Calculated properties

HSE06 gives the Ti_Zr–F_O complex in monoclinic ZrO₂ (P2₁/c, monoclinic) (in its lowest form at each charge) (remark: the supercell may bias an open shell's anisotropy; not checked against measurements) a defect level E(+1/0) − Ev, hydrostatic strain with ΔV/V₀ = -1.5% of 3.469 eV, a defect level E(+1/0) − Ev, hydrostatic strain with ΔV/V₀ = +1.5% of 3.403 eV, a thermodynamic transition level ε(+1/0) relative to the valence band maximum under -2% biaxial strain in the (001) plane of 3.656 eV, a thermodynamic transition level ε(+1/0) relative to the valence band maximum under +2% biaxial strain in the (001) plane of 3.298 eV, a (+1/0) charge transition level above the VBM at -1% strain under uniaxial stress along [100] of 3.470 eV and a (+1/0) charge transition level above the VBM at +1% strain under uniaxial stress along [100] of 3.383 eV. HSE06 gives the Sn_Hf–Si_Hf complex in m-HfO₂ (in its lowest form at each charge) (remark: its two charges lie on unlike sites or axes; not checked against measurements) a defect level E(0/-2) − Ev, hydrostatic strain with ΔV/V₀ = -1.5% of 4.343 eV, a defect level E(0/-2) − Ev, hydrostatic strain with ΔV/V₀ = +1.5% of 4.128 eV, a thermodynamic transition level ε(0/-2) relative to the valence band maximum under -2% biaxial strain in the (001) plane of 4.673 eV, a thermodynamic transition level ε(0/-2) relative to the valence band maximum under +2% biaxial strain in the (001) plane of 3.874 eV, a (0/-2) charge transition level above the VBM at -1% strain under uniaxial stress along [100] of 4.359 eV and a (0/-2) charge transition level above the VBM at +1% strain under uniaxial stress along [100] of 4.090 eV. HSE06 predicts that the Y_Zr–W_Hf complex in ordered Hf₀.₅Zr₀.₅O₂ (Pc, monoclinic) (an ordered alloy, in its lowest form at each charge) (remark: the supercell may bias an open shell's anisotropy; not checked against measurements) has a defect level E(0/-1) − Ev, hydrostatic strain with ΔV/V₀ = -1.5% of 3.758 eV, a defect level E(0/-1) − Ev, hydrostatic strain with ΔV/V₀ = +1.5% of 3.688 eV, a thermodynamic transition level ε(0/-1) relative to the valence band maximum under -2% biaxial strain in the (001) plane of 3.776 eV, a (0/-1) charge transition level above the VBM at -1% strain under uniaxial stress along [100] of 3.698 eV and a (0/-1) charge transition level above the VBM at +1% strain under uniaxial stress along [100] of 3.736 eV. HSE06 gives a Ti_Al center in rhombohedral LaAlO₃ (R3̄c, rhombohedral) (in its lowest form at each charge) (remark: rough, as the host's stress is far from linear; the supercell may bias an open shell's anisotropy; not checked against measurements) a defect level E(+1/0) − Ev, hydrostatic strain with ΔV/V₀ = -1.5% of 4.128 eV, a defect level E(+1/0) − Ev, hydrostatic strain with ΔV/V₀ = +1.5% of 4.000 eV, a thermodynamic transition level ε(+1/0) relative to the valence band maximum under +2% biaxial strain in the (001) plane of 3.733 eV, a CTL (+1/0) from the valence band edge at -1% strain, [100] uniaxial loading, most favourable orientation of 3.989 eV and a CTL (+1/0) from the valence band edge at +1% strain, [100] uniaxial loading, most favourable orientation of 4.008 eV.